Computed values

* MgTa2Zr (P4mm): HSE computed E_gap 0.00 eV
* B5N3PAs (Imm2), shear strain of +1.5% between the [001] and [100] directions: HSE lowest optical phonon frequency at Γ (imaginary shown as negative) 184.3 cm-1